DFT results

WC run on 2H-TaS2 in P63/mmc, two-dimensional crystal, 4 layers finished: density of states within about 0.2 eV of the Fermi level = 0.738 states/eV per atom
WC run on Cu3SbSe4 in I-42m, (100) surface plane, 5.6 Å film finished: density of states within about 0.2 eV of the Fermi level = 0.485 states/eV per atom
LDA run on ZrS in P63/mmc, (10-10) surface plane, 5.8 Å film (remark: doubtful) finished: density of states within about 0.2 eV of the Fermi level = 0.480 states/eV per atom
optB88-vdW run on TiCu2, (001) thin film, about 9 Å thick (on the ordered crystal's own axes), with Ru for the outermost Cu finished: density of states within about 0.2 eV of the Fermi level = 0.838 states/eV per atom
r²SCAN run on MnBi in P63/mmc, (10-10) surface plane, 7.3 Å film finished: density of states within about 0.2 eV of the Fermi level = 0.358 states/eV per atom, largest spin moment on one atom = 3.883 μB
LDA run on LuAl3 in P63/mmc, (0001) surface plane, 6.9 Å film (remark: doubtful) finished: density of states within about 0.2 eV of the Fermi level = 0.475 states/eV per atom
GGA-PBE run on rock salt TiN in Fm-3m, (001) surface plane, 10.6 Å film finished: density of states within about 0.2 eV of the Fermi level = 0.439 states/eV per atom
LDA run on FeCoNi in P3m1 finished: density of states within about 0.2 eV of the Fermi level = 1.516 states/eV per atom, mean Fermi velocity = 2.259 10⁵ m/s, spin polarisation near the Fermi level = -30.12 %, largest spin moment on one atom = 2.014 μB
RPBE run on PbSiGe2 in R3m, (11-20) surface plane, 8.5 Å film (remark: doubtful) finished: density of states within about 0.2 eV of the Fermi level = 0.242 states/eV per atom
PBE+D3(BJ) run on WAsBr in Pm, two-dimensional crystal, 2 layers finished: density of states within about 0.2 eV of the Fermi level = 0.442 states/eV per atom
LDA run on Rh, (111) thin film, about 11 Å thick finished: density of states within about 0.2 eV of the Fermi level = 1.542 states/eV per atom
GGA-PBEsol run on hexagonal close-packed Ru finished: density of states within about 0.2 eV of the Fermi level = 0.803 states/eV per atom, mean Fermi velocity = 6.720 10⁵ m/s
GGA-PBEsol run on NiAl3 in R-3m finished: density of states within about 0.2 eV of the Fermi level = 0.313 states/eV per atom
GGA-PBE run on RhCo in R-3m, (11-20) surface plane, 9.1 Å film finished: density of states within about 0.2 eV of the Fermi level = 1.485 states/eV per atom, spin polarisation near the Fermi level = -26.87 %, largest spin moment on one atom = 1.941 μB
r²SCAN run on CuAl3 in Pm-3m finished: density of states within about 0.2 eV of the Fermi level = 0.340 states/eV per atom, mean Fermi velocity = 13.11 10⁵ m/s
GGA-PBE run on TiNbO4 in I-4m2, (100) surface plane, 7.8 Å film finished: density of states within about 0.2 eV of the Fermi level = 0.174 states/eV per atom